Calculated properties

Co1 Ga1 Sn1 [I4/mmm] by r2SCAN -> unsigned on-site spin magnetic moment (Co, w/ SOC) 0.45 μ_B